According to PBEsol, trigonal Mg3Hg2ZnS6 (space group P3m1) has a θ_D from elastic constants of 236.8 K.

According to HSE06, tetragonal HfTiNbIn (space group P4mm) has a θ_D from elastic constants of 302.2 K.

At the PET-OMat-S (machine-learned potential) level, rhombohedral Zn3InAlSeS5 (space group R3) shows a θ_D from elastic constants of 263.1 K.

According to PBEsol, tetragonal TaVIr2 (space group I-4m2) has a θ_D from elastic constants of 333.9 K.

According to PET-OMAD-S (machine-learned potential), orthorhombic Ba2Ru4Ge2AsP (space group Amm2) has a θ_D from elastic constants of 306.5 K.

At the PET-OMat-S (machine-learned potential) level, tetragonal ordered Ta0.25Nb0.75C (space group I4/mmm) shows a θ_D from elastic constants of 611.3 K.

According to PET-OMat-S (machine-learned potential), monoclinic GaIn3As2PSb (space group Cm) has a θ_D from elastic constants of 245.5 K.

According to PBEsol, orthorhombic RuPt3 (space group Pmmm) has a θ_D from elastic constants of 346.4 K.

According to PBEsol, orthorhombic Cs2SeS2 (space group Cmc21) has a θ_D from elastic constants of 145.4 K.

According to MACE-MPA-0 (machine-learned potential), monoclinic In2Ga3As4Sb (space group Cm) has a θ_D from elastic constants of 239.5 K.

At the HSE06 level, monoclinic Li2SiS3 (space group Cc) shows a θ_D from elastic constants of 380.9 K.

At the PBEsol level, monoclinic Sr2Ca2Pb2P2BiSb (space group Cm) shows a θ_D from elastic constants of 129.3 K.

According to HSE06, orthorhombic Zr4CN (space group Cmmm) has a θ_D from elastic constants of 527.4 K.

At the PBEsol level, orthorhombic OsAu5 (space group Cmmm) shows a θ_D from elastic constants of 183.1 K.

At the PBEsol level, monoclinic Ti2Pt3 (space group C2/m) shows a θ_D from elastic constants of 324.3 K.

At the PBEsol level, tetragonal TiZn2Sn (space group P4/mmm) shows a θ_D from elastic constants of 378.1 K.

At the PBEsol level, tetragonal Ba2ZrTiN4 (space group P4mm) shows a θ_D from elastic constants of 360.9 K.

At the HSE12s level, tetragonal ZrIr2Cu (space group P4/mmm) shows a θ_D from elastic constants of 360.2 K.

At the PBEsol level, orthorhombic Ti5Ir (space group Cmmm) shows a θ_D from elastic constants of 354.7 K.

According to PET-OMat-S (machine-learned potential), orthorhombic Sc2Co5IrB4 (space group Cmmm) has a θ_D from elastic constants of 566.8 K.

At the PBEsol level, monoclinic Ba2CaNbSe6 (space group C2/m) shows a θ_D from elastic constants of 204.0 K.

According to HISS+SOC, Cs3AuI2 (space group I4/mmm) has a θ_D from elastic constants of 88.30 K.

According to PET-OMat-S (machine-learned potential), monoclinic GaAlSTe2 (space group Cc) has a θ_D from elastic constants of 203.1 K.

According to SevenNet-0 (machine-learned potential), monoclinic Ba2La2O2Se3 (space group C2/m) has a θ_D from elastic constants of 191.7 K.

At the HISS level, tetragonal BeHgGeTe4 (space group I-4) shows a θ_D from elastic constants of 202.9 K.

According to PBEsol, YHfIr2 (space group P4/mmm) has a θ_D from elastic constants of 248.8 K.

At the HSE06 level, orthorhombic Sc2HfN3 (space group Immm) shows a θ_D from elastic constants of 729.4 K.

At the MACE-MPA-0 (machine-learned potential) level, monoclinic InAl2As2Sb (space group Pm) shows a θ_D from elastic constants of 258.2 K.

According to PBEsol, rhombohedral Cd4ZnSeTe4 (space group R3m) has a θ_D from elastic constants of 173.4 K.

At the PBEsol level, monoclinic Ba2HgO2Br2 (space group C2/m) shows a θ_D from elastic constants of 179.4 K.

At the MACE-MPA-0 (machine-learned potential) level, monoclinic ordered InP0.6As0.4 (space group C2) shows a θ_D from elastic constants of 252.8 K.

According to r2SCAN, HgZn4Te5 (space group I-4) has a θ_D from elastic constants of 205.4 K.